First-principles data

- Ir3Cu [No. 47]: HSE volume 13.5 Å³/atom
- AlBAsSb [No. 25], +3% uniaxial strain along [001]: GGA-PBEsol DOS within ~0.2 eV of EF 0.140 states/eV per atom, energy relative to the unstrained structure 6.883 meV atom⁻¹, uniaxial stress (+ tensile, − compressive) 3.401 GPa
- HgPbSe2 [No. 115], +1% biaxial strain in the (110) plane: PET-OMat-S (machine-learned potential) energy relative to the unstrained structure 0.413 meV atom⁻¹, mean in-plane stress (negative in compression) 0.194 GPa
- B2 MnPd, +5.4% shear strain between [110] and [001]: HSE03 (remark: not the ground state) DOS within ~0.2 eV of EF 0.424 states/eV per atom, spin polarization near the Fermi level -32.26 %, largest atomic spin magnetic moment 4.464 μ_B, energy relative to the unstrained structure 10.70 meV atom⁻¹, shear stress σs 4.012 GPa [measured: unstrained MnPd (P4/mmm): ordered moment 4.4 μB (for Mn, neutron diffraction)]
- Ti3Si [No. 223]: r²SCAN DOS within ~0.2 eV of EF 1.413 states/eV per atom
- TiNi2Si [No. 225]: OFR2 volume 11.8 Å³/atom
- trirutile-type magnesium ditantalate, -0.8% uniaxial strain along [110]: GGA-PBEsol energy relative to the unstrained structure 0.823 meV atom⁻¹, uniaxial stress (+ tensile, − compressive) -2.906 GPa
- stannic oxide [No. 61], +1.5% biaxial strain in the (001) plane: SevenNet-l3i5 (machine-learned potential) (remark: without LO-TO splitting) highest optical phonon frequency at Γ 650 cm-1 [measured: unstrained SnO2 (rutile, P42/mnm): highest zone-centre phonon 776 cm⁻¹ (B2g Raman)]
- KTlS2 [No. 140]: MS-B86bl volume 28.7 Å³/atom
- Zr4In [I4/m]: MACE-MPA-0 (machine-learned potential) volume 22.5 Å³/atom
- ordered Sn0.25Ge0.625Si0.125 [No. 156], -3% uniaxial strain along [0001]: AM05 computed electronic band gap 0.00 eV
- MoAl2Cu [No. 123]: GGA-PBEsol resistivity–mean free path product in the basal plane 8.210 10⁻¹⁶ Ω m², c-axis resistivity–mean free path product 8.297 10⁻¹⁶ Ω m², Hill-averaged Poisson ratio 0.344, longitudinal sound velocity vl (polycrystalline) 6.026 km s⁻¹, transverse elastic wave velocity in the polycrystal 2.942 km s⁻¹, Debye characteristic temperature from elastic data 408.7 K
- Y2HfAs3 [P-3m1]: r²SCAN E_form -1.60 eV atom⁻¹
- NaYOsH6 [F-43m]: GGA-PBEsol volume 9.4 Å³/atom
- copper(I) tetrathiophosphate [No. 31], -0.8% biaxial strain in the (001) plane: GGA-PBEsol lowest ω_opt(Γ) (< 0 if imaginary) 65.39 cm-1
- TaVCu6Zn4 [No. 139], at 20 GPa: r²SCAN (remark: without LO-TO splitting) highest optical phonon frequency at Γ 327 cm-1
- V2Fe [No. 70]: HSE DOS within ~0.2 eV of EF 0.468 states/eV per atom
- MnZn12 [No. 204]: GGA-PBEsol mass density 7.494 g/cm3, ⟨dNN⟩ 2.585 Å, unit cell dimension a 7.192 Å, average nearest-neighbor distance at the 11-coordinate Zn site 2.686 Å
- NaYSeTe [No. 160]: GGA-PBEsol second-order elastic constant C13 21.05 GPa, second-order elastic constant C33 50.53 GPa, second-order elastic constant C44 20.67 GPa, Hill-averaged Poisson ratio 0.242, longitudinal sound velocity vl (polycrystalline) 3.731 km s⁻¹, transverse elastic wave velocity in the polycrystal 2.176 km s⁻¹
- Ag4C2S5O [No. 1]: r2SCAN+D4 effective mass of electrons 0.63 m_0
- dimagnesium silicate [No. 164], +1.2% uniaxial strain along [11-20]: HSE06+BSE refractive index at λ = 589 nm from the Bethe–Salpeter equation 1.751 [measured: unstrained Mg2SiO4 (forsterite, Pnma): refractive index 1.7]
- Sr2ZnAl [No. 160]: GGA-PBEsol bulk modulus B0 20 GPa
- Au5Ni [No. 123]: EAM (force field) lowest ω_opt(Γ) (< 0 if imaginary) 43.66 cm-1
- NaAlS2 [No. 160]: PET-MAD-S 1.6 (machine-learned potential) E_form -1.39 eV atom⁻¹
- Mg5NiO6 [No. 12]: GW (G₀W₀@HSE06) computed electronic band gap 6.59 eV
- WTlOIBr3 [No. 8]: r2SCAN+rVV10 volume 27.2 Å³/atom
- HfZrVN2 [No. 160]: r2SCAN+SOC DOS within ~0.2 eV of EF 0.451 states/eV per atom
- Ti5Pb [No. 65]: GGA-PBEsol computed electronic band gap 0.00 eV
- NbPtZn [No. 187]: revTPSS E_form -0.49 eV atom⁻¹
- TiIrRhPt [No. 47], -3% uniaxial strain along [100]: HSE volume 14.0 Å³/atom
- Ca2MgGa3 [No. 166]: r²SCAN electrical resistivity at 300 K 16.3 μΩ·cm
- HfZrPtSe3STe2 [Cm]: r2SCAN+D3(BJ) (remark: doubtful) effective mass of electrons 2.14 m_0